DFT results

GeLiRh2 (space group Fm-3m) | GGA-PBEsol | E_f -0.7 eV per atom
L12 Ir3V, (111) surface | GGA-PBE | surface energy σ 2.5 J/m²
O12Pb4PtZr3 (space group R3c) | r2SCAN meta-GGA | calculated density 8.88 g cm⁻³ | ΔE vs. competing phases 52 meV/atom | cohesive energy of the solid 5.64 eV per atom
CsN5TiZr3 (space group R3m), (0001) surface | r²SCAN+rVV10 | surface energy σ 0.2 J/m²
CsRhPbSn3 (space group Fmm2) | GGA-PBE | net magnetic moment μ 0.0 μ_B/atom
CaPbO3 (space group Pnma) | r2SCAN meta-GGA | E_f -1.9 eV per atom
Si: the Si(001) surface with 4 O and 1 H added, structure 1a9022 | PBEsol | energy difference ΔE with respect to the starting configuration 1.09 eV
Pt2S2SeTe (space group Pmc2_1) | r²SCAN+D4 | E_f -0.4 eV per atom